First-principles data

Within DFT-r2SCAN, Hf2PdCu3 (P4mm) is found to have a Hf 5d PDOS per atom integrated over occupied states of 3.2, an occupied Hf 5d band centre relative to E<sub>F</sub> of -2.82 eV, a Pd 4d PDOS per atom integrated over occupied states of 9.2, an occupied Pd 4d band centre relative to E<sub>F</sub> of -3.89 eV, a Cu 3d PDOS per atom integrated over occupied states of 9.6 and an occupied Cu 3d band centre relative to E<sub>F</sub> of -3.63 eV.

Within DFT-r2SCAN, AuCu3-type UGe3 (Pm-3m) is found to have a mass density of 9.98 g/cm3. As measured, it has a density of 10.245 g/cm³ (Cu3Au type, X-ray).